First-principles data

According to HSE06, the (0001) surface of BeO [P63/m] (4.1 Å film) has an IP of 8.31 eV.